| crystal | space group | functional | energy of mixing from Cd5ZnSe4Te2 and Cd5ZnS4Te2 in the Cm structure [meV/atom] |
|---|---|---|---|
| Cd5SSe3Te2Zn | Cm | rev-vdW-DF2 | 1.470 |